Computed values

(0 0 1)-oriented ZrLaGe surface (I4/mmm, No. 139) / PET-MAD (on structures that it relaxed, not DFT) / MLIP activation barrier Ea for NH3 dissociation from the gas phase at MLIP-optimized geometries 0.07 eV / activation energy for NH3* dissociation (ML potential energies and geometries) 0.71 eV
(0 0 1)-oriented ThCr2Si2-type Co2ScSi2 surface / PET-MAD (on structures that it relaxed, not DFT) / MLIP activation barrier Ea for NH3 dissociation from the gas phase at MLIP-optimized geometries 0.00 eV / activation energy for NH3* dissociation (ML potential energies and geometries) 0.90 eV
(0 0 1)-oriented ZrThAs surface (I4/mmm, No. 139) / PET-MAD (on structures that it relaxed, not DFT) / MLIP activation barrier Ea for NH3 dissociation from the gas phase at MLIP-optimized geometries 0.00 eV / activation energy for NH3* dissociation (ML potential energies and geometries) 0.75 eV
(1 0 2)-oriented LaLiSb2 surface (P4/nmm, No. 129) / PET-MAD (on structures that it relaxed, not DFT) / MLIP activation barrier Ea for NH3 dissociation from the gas phase at MLIP-optimized geometries 0.00 eV / activation energy for NH3* dissociation (ML potential energies and geometries) 0.84 eV
(0 0 1)-oriented ZrHoSb surface (I4/mmm, No. 139) / PET-MAD (on structures that it relaxed, not DFT) / MLIP activation barrier Ea for NH3 dissociation from the gas phase at MLIP-optimized geometries 0.31 eV / activation energy for NH3* dissociation (ML potential energies and geometries) 1.30 eV
(0 0 1)-oriented TiZrGe surface (I4/mmm, No. 139) / PET-MAD (on structures that it relaxed, not DFT) / MLIP activation barrier Ea for NH3 dissociation from the gas phase at MLIP-optimized geometries 0.43 eV / activation energy for NH3* dissociation (ML potential energies and geometries) 1.22 eV
LiThSnSb (P4/nmm), (001) surface / PET-MAD (on structures that it relaxed, not DFT) / MLIP activation barrier Ea for NH3 dissociation from the gas phase at MLIP-optimized geometries 0.23 eV / activation energy for NH3* dissociation (ML potential energies and geometries) 1.06 eV
(0 0 1)-oriented ZrLaSb surface (I4/mmm, No. 139) / PET-MAD (on structures that it relaxed, not DFT) / MLIP activation barrier Ea for NH3 dissociation from the gas phase at MLIP-optimized geometries 0.50 eV / activation energy for NH3* dissociation (ML potential energies and geometries) 1.14 eV